[r2SCAN meta-GGA] ordered Zr0.5Ti0.5Ge in Pmn21 (remark: doubtful: it includes the strain energy of another functional's geometry): formation energy = -0.74 eV per atom